Calculated properties

ordered CdSe0.25S0.25Te0.5 in Pm, no. 6 by MACE-MPA-0 (machine-learned potential) -> Hill shear modulus 13.14 GPa, VRH-averaged elastic modulus E 35.38 GPa, maximum zone-centre phonon frequency ω_max of the modelled cell 245.4 cm^-1, energy of mixing ΔE_mix (reference states: Cd2SeTe and Cd2STe, both in space group R3m) -1.254 meV per atom, polycrystalline Poisson's ratio ν (Hill average) 0.346, longitudinal sound velocity v_l (polycrystalline) 3.267 km/s
Pd6Sb2P in P-62m, no. 189 by PET-MAD-S 1.6 (machine-learned potential) -> Hill shear modulus 25.56 GPa, VRH-averaged elastic modulus E 71.97 GPa, c11 187.1 GPa, c12 123.1 GPa, c13 113.8 GPa, c33 132.1 GPa